PET-MAD-S 1.6+D3(BJ) (machine-learned potential) gives SbGaF6 [R-3] (on the lattice of SbAlF6) (remark: without LO-TO splitting) a highest optical phonon frequency at Γ of 562 cm-1. PBEsol gives Li2SrPbSb2 [P-3m1] (remark: without LO-TO splitting) a highest optical phonon frequency at Γ of 313 cm-1.